DFT results

interstitial H near the Si(001)/Si₄O₅N₂ interface, 1.3 Å from interface 1 into the Si, q = +1: bonded to 1 N, q = -1: bonded to 1 Si by HSE (remark: one site in one model; shallow levels aren't counted; its depth differs with its charge) -> equilibrium charge state at E_F = E_VBM of Si 1 e, q(E_F = E_C), Si -1 e
near-interface Si vacancy in SiO₂/Si(111), 4.7 Å into the Si from interface 2, Si coordination 4 by HSE (remark: one site in one model; shallow levels aren't counted) -> equilibrium charge state at E_F = E_VBM of Si 0.00 e, q(E_F = E_C), Si -1 e
S on Si's site with added H near the interface of Si3N4 on Si(001), 3.3 Å into the Si from interface 1 by r²SCAN (remark: one site in one model; shallow levels aren't counted; includes a wider rearrangement of the stack) -> equilibrium charge state at E_F = E_VBM of Si 1 e, q(E_F = E_C), Si -1 e